Computed values

Fe2Si [P-3m1], +1.6% uniaxial strain along [0001], other dimensions held / r2SCAN (remark: doubtful) / density of states within about 0.2 eV of the Fermi level 0.359 states/eV per atom / spin polarisation near the Fermi level 59.30 % / largest spin moment on one atom 2.773 μB
W3Co2Al3 [P-62m], -2.4% biaxial strain in the (11-20) plane / r²SCAN+SOC / density of states within about 0.2 eV of the Fermi level 0.586 states/eV per atom / energy relative to the unstrained cell 13.45 meV/atom / mean in-plane stress, positive in tension -5.968 GPa
Cu3SbS4 [P-43m] / PBEsol / density of states within about 0.2 eV of the Fermi level 0.445 states/eV per atom
PdZnO2 [R-3m] / r2SCAN / density of states within about 0.2 eV of the Fermi level 0.661 states/eV per atom / mean Fermi velocity 3.814 10⁵ m/s